Simulation summary

Q: What does DFT-r2SCAN give for LaY5C3Se3 (Cm)?
A: The calculated band-gap energy is 0.20 eV.

Task: estimate the DFT-PBEsol result for the (100) tetragonal aluminium antimonide surface (P4_2/mnm) (slab thickness = 11.2 Å).
Answer: ionization energy 5.01 eV
Measurements on AlSb (phase not stated) find an ionisation energy of 5.22 eV (photothreshold).

Task: estimate the PET-OMat-S (machine-learned potential) result for rhombohedral Ga1 La1 Pd2 (R-3m).
Answer: volume per atom 21.0 Å^3/atom

Q: What does DFT-r2SCAN give for monoclinic Al3 As5 In2 (Cm)?
A: The volume per atom is 24.9 Å^3/atom.

Q: What does DFT-HSE06 give for the point defect Cu_Ru in tetragonal Ru1 Sn4 Zn1 (I4/mcm) (substitution level 1/4) (remark: doubtful)?
A: The substitution energy is 2.64 eV.

Q: What does DFT-r2SCAN give for monoclinic In1 Ru4 Sc3 (C2/m)?
A: The mean density of states in a window of roughly ±0.4 eV centred on EF is 0.813 states/eV per atom.

Q: What does DFT-r2SCAN give for tetragonal Ba6 In4 O10 Se1 Te1 (I4/mmm)?
A: The ΔEf is -2.34 eV per atom.

Task: estimate the DFT-HSE06 result for the (100) tetragonal Ga2 Sc1 Zn2 surface (I4/mmm) (slab thickness = 5.9 Å) (remark: doubtful).
Answer: mean density of states in a window of roughly ±0.2 eV centred on EF 0.622 states/eV per atom

Q: What does r²SCAN+SOC give for a neutral N vacancy (site 3 of 3) in Hf2Zr3C2N3 (Cm) (30-atom cell, from the pure elements) (remark: doubtful: it includes the strain energy of another functional's geometry)?
A: The formation energy E_f is 3.23 eV.

Q: What does DFT-r2SCAN give for the point defect Ir_Mo^0 in tetragonal Co2 Ir1 Mo1 (P4/mmm) (32-atom host supercell, chemical potentials taken from the elemental phases)?
A: The formation energy E_f is 0.55 eV.

Q: What does DFT-PBEsol give for the (100) tetragonal B2 Ru1 Ti2 surface (P4/mbm) (slab thickness = 8.7 Å)?
A: The surface energy σ is 3.86 J/m2.

Task: estimate the DFT-HSE06 result for the (100) surface of Cd2SnSiP4 (I-4) (11.5 Å film).
Answer: calculated minimum vertical band gap 1.494 eV

Q: What does r²SCAN+SOC give for the (010) surface of HfTi7N4 (Imm2) (10.4 Å film)?
A: The mean density of states in a window of roughly ±0.2 eV centred on EF is 0.682 states/eV per atom.

Q: What does optB88-vdW give for the point defect Pb_In in rhombohedral Bi1 In1 O2 (R-3m) (substitution level 1/7)?
A: The mean density of states in a window of roughly ±0.4 eV centred on EF is 0.134 states/eV per atom.

Q: What does DFT-HSE06 give for the (100) orthorhombic Co2 Mg3 Y2 surface (Cmmm) (slab thickness = 3.7 Å)?
A: The calculated band-gap energy is 0.00 eV.

Q: What does rVV10 give for the point defect v_Cu^0 in monoclinic Cu1 O3 S1 (C2/m) (calculated in a cell of 30 atoms)?
A: The average outward displacement of the defect's nearest neighbors is 0.129 Å and the largest displacement of a host atom is 0.389 Å.